Calculated properties

Crystal & Space group & System & Functional & Remark & Result \\
\hline
hydroxylated α-Al2O3(0001) termination with 15.3 μ-OH/nm² & - & Ta atom (in a molecule with no bond to the surface; bonded to 5 N) of intact adsorbed Ta(NMe2)5, coverage = 0.73/nm2 & r2SCAN ΔSCF on r2SCAN+rVV10 geometries & its lab check passed, but had no case like this; its calibration, in a metal, may not carry over; less sure for a transition metal in a compound & Ta 4f7/2 core ionization energy (relative to the vacuum level of the surface with no adsorbate, calibrated using one experimental peak) 28.72 eV \\
a single Ag adatom on Cu(100) under 3% of biaxial tension & - & - & transition-state theory on r2SCAN+rVV10 & not checked against measurements & site-to-site jump frequency per path along the easiest direction at 25 °C 16000 s⁻¹; site-to-site jump frequency per path along the easiest direction at 100 °C 700000 s⁻¹; site-to-site jump frequency per path along the easiest direction at 250 °C 5.3e+07 s⁻¹; site-to-site jump frequency per path along the easiest direction at 400 °C 5.8e+08 s⁻¹ \\
3C-silicon carbide & - & point defect Be_Si, 3C polytype, charge -1, spin 1/2, about C3v symmetry, nucleus: C with 1 Be at 1.82 Å and 3 Si at 1.85 to 1.86 Å, 3.22 Å from the atom with the most spin, mean of 3 alike & r2SCAN on HSE06 geometries & - & Voronoi atomic spin population ρ 0.038 electrons \\
polar orthorhombic (Pca21) Hf0.5Zr0.5O2 with N on 3.12% of the anion sites and compensating vacancies on 1.56% of the O sites & - & (111) film at 0% biaxial strain, one quasi-random Hf16Zr16O61N2 cell, lowest unconstrained path found for polarization reversal in 32 formula units & HSE06 on r2SCAN+rVV10 geometries & not checked against measurements & switching barrier Eb 44.1 meV per formula unit \\
polar o-HfO2 co-doped on the cation sublattice with Sc (6.25%) and W (3.12%) & - & zero stress, one Hf29Sc2WO64 SQS supercell, coherent switching path through the t-phase & HSE06 on r2SCAN+rVV10 geometries & not checked against measurements & switching barrier Eb 66.6 meV per formula unit \\
CdI2-type hafnium disulfide & - & point defect Ru_i, chemical potentials referenced to the elemental phases & rev-vdW-DF2 with HSE06 band edges & a lower state may be missing; not checked against measurements & formation energy (EF = Eg/2) 0.30 eV; energetically most favorable charge state, Fermi level halfway between VBM and CBM 2 e \\
β-Si3N4(0001) (OH: 6.0 nm⁻², NH: 6.0 nm⁻²) & - & etch step (*N)2Si(OH)2 + H2O(g) → (*N)Si(OH)3 + *NH (H2O breaking the Si-N back bond; once the site has reacted with 1 H2O; the site also has a dative bond to *NH2), 1.50 nm² supercell & r2SCAN+rVV10 & the surface is metastable, as it has a lower form & change in surface-normal dipole per cell at the TS vs. the pre-reaction surface (outward positive) 0.20 e Å \\
N vacancy near the pseudomorphic Al0.5Ga0.5N/GaN(0001) interface & - & 6.1 Å into the GaN from interface 2 (N-face (000-1) GaN against Al0.5Ga0.5N), site bonded to 4 Ga & hybrid DFT (HSE06) & one site in one model; this method missed its lab check & thermodynamic charge-state transition energy (+1/0) from the valence band top of Al0.5Ga0.5N 3.32 eV; trap level (+1/0) below EC of Al0.5Ga0.5N 0.82 eV; thermodynamic charge-state transition energy (0/-1) from the valence band top of GaN 3.16 eV; trap level (0/-1) below EC of GaN 0.05 eV; thermodynamic charge-state transition energy (0/-1) from the valence band top of Al0.5Ga0.5N 3.39 eV; trap level (0/-1) below EC of Al0.5Ga0.5N 0.76 eV \\
tetragonal STO & - & point defect Ir_Ti, charge +2, spin 3/2, about C1 symmetry, nucleus: Sr with 12 O at 2.66 to 2.83 Å, 3.37 Å from the atom with the most spin & hybrid DFT (HSE06) & some of the distortion may be the host's own; the isotropic part lacks core polarization & ⁸⁷Sr A-tensor principal component with the smallest absolute value -0.73 MHz; intermediate-magnitude principal value of the ⁸⁷Sr hyperfine tensor -0.73 MHz; ⁸⁷Sr A-tensor principal value A3 (ordered by increasing magnitude) -1.24 MHz \\
V2AlC & P63/mmc & Hf migration by the vacancy mechanism, on Al's site, paired with a vacancy of Al & PBEsol on r2SCAN geometries & not checked against measurements & vacancy–solute binding energy, positive for attraction 0.02 eV \\
amorphous oxide with a metal composition of In:Ga:Zn = 3:1:1 & - & O atom (bonded to 2 In and 1 Ga; 3.72 Å from the defect) at an O vacancy holding two H (charge 0; as two H on metals; the missing O was bonded to 3 In and 1 Zn; nearest metals In at 2.1 Å, In at 2.1 Å, Zn at 2.3 Å, In at 2.5 Å and Zn at 2.9 Å) & DFT (r2SCAN) & such values missed their lab check; a learned potential made the glass & C_Q (e²qQ/h) of ¹⁷O 6.03 MHz; EFG tensor asymmetry 0.52 \\
the reaction H2* → 2 H* on Mo(321) precovered with 2.7 CH2CHCH2 per nm² & - & 1.11 nm² cell & r2SCAN+rVV10//rev-vdW-DF2 & the same calculation in rev-vdW-DF2 missed its lab check on clean surfaces' barriers & energy barrier for the surface reaction from the adsorbed initial state 0.05 eV; Ea,rev (from separately adsorbed products) 1.41 eV; Ea,app (from the gas-phase reactant) -0.24 eV; transition-state energy relative to that on the clean surface, both referenced to the gas phase 0.32 eV \\
interstitial O near the interface of SiO2 on GaN(1-100) & - & 0.5 Å into the amorphous SiO2 from interface 1, bonded to 2 Si at charge 0, Fermi level at the VBM of GaN, against O2 molecules & HISS & one site in one model; the defect moves or rebonds away from this site; not checked against measurements & E_f (q = 0) -1.71 eV \\
GeSe2 glass & - & reaction Ge-Se + HBr → Ge-Br + H-Se of one molecule with one Ge-Se bond, for cleavage of one 2.39 Å bond selected for a low transition-state energy, where the attacked Ge has 4 Se neighbors and the departing Se has 2 Ge neighbors, with an Ge–Se–Ge angle of 103° & r2SCAN on r2SCAN+rVV10 geometries & barely checked against measurements; a learned potential made the glass; probably about 0.2 eV too low, to judge by coupled cluster on molecules; the highest of 3 saddles; a higher saddle may lie on the way; counted from a lower form of the glass & ETS (vs. free gas + empty glass) 0.49 eV \\
amorphous In-Ga-Zn oxide (In:Ga:Zn = 2:1:1) & - & In atom (bonded to 6 O; 4.00 Å from the defect) at interstitial H (charge -1; as a hydroxyl; nearest metals Zn at 2.6 Å, Ga at 2.7 Å, In at 2.7 Å, In at 2.7 Å and Zn at 3.1 Å) & DFT (r2SCAN) & not checked against measurements; a learned potential made the glass; it may ionize in a larger cell; metals trap two of the electrons, and in HSE06 such forms are almost never as stable as charge +1; without the cell's charged background, about 0.2 eV higher per unit of positive charge; with the core hole its sign may differ & initial-state contribution to the In 1s binding energy shift from the average over In atoms in the defect-free film 0.23 eV; initial-state chemical shift of the In 1s XPS binding energy from the same atom's defect-free value -0.04 eV \\
HfN & Fm-3m & Pd migration by the vacancy mechanism, on Hf's site, paired with a vacancy of Hf & optB86b-vdW on r2SCAN geometries & the same calculation in r2SCAN missed its lab check & activation energy for diffusion with a frozen-in vacancy concentration 2.99 eV \\